Computed values

orthorhombic CsYCdSe3 [Cmcm], Mg_Y / r2SCAN+rVV10 with HSE06 band edges / trap level Et − Ev (0/-1): 0.84 eV / trap depth Ec − Et (0/-1): 2.30 eV
triclinic TeSO5(010) surface [P-1], terminated by a half-occupied layer of O, with a half-occupied layer of O, a half-occupied layer of O and O beneath, from the bulk band edges / r2SCAN+rVV10 / electron affinity (EA): 4.6 eV
cubic CaPt4Au(100) surface [F-43m], terminated by a half-occupied layer of Ca, with 2 Pt beneath / DFT (r2SCAN) / directionally averaged tensile surface stress: 2.7 N/m
cubic perovskite BaZrO3, Zr_Ba / r2SCAN with HSE06 band edges (remark: further charges may be stable) / unpaired electron count at charge +2: 0.00 / unpaired electron count at charge +1: 1
tetragonal ThOSe [P4/nmm], Th_i, under the most favorable growth conditions for the defect / r2SCAN with HSE06 band edges (remark: further charges may be stable) / defect formation energy with EF halfway between the VBM and CBM: 5.50 eV
tetragonal InSe(110) surface [I4/mmm], InSe-terminated, with InSe beneath / DFT (r2SCAN) / directionally averaged tensile surface stress: 0.4 N/m
tetragonal Ga2GeSe [I-42d], N_Se / hybrid DFT (HSE06) / trap level Et − Ev (0/-1): 0.03 eV / trap depth Ec − Et (0/-1): 1.17 eV
orthorhombic AuAlTe2 [Ibam], Si_Al / r2SCAN+rVV10 with HSE06 band edges / trap level Et − Ev (+1/0): 1.18 eV / trap depth Ec − Et (+1/0): 0.23 eV